Calculated properties

## CaHfSi2O7 [C2]
r²SCAN results
mean distance between the hafnium site and the 6 closest atoms: 2.084 Å

## Hf3S2Se3Te [Cm, monoclinic]
r2SCAN+D3(BJ) results
mean distance between the hafnium site and the 6 closest atoms: 2.680 Å

## HfSnPtSe6 [Cm, monoclinic]
r2SCAN+D3(BJ) results
mean distance between the hafnium site and the 6 closest atoms: 2.675 Å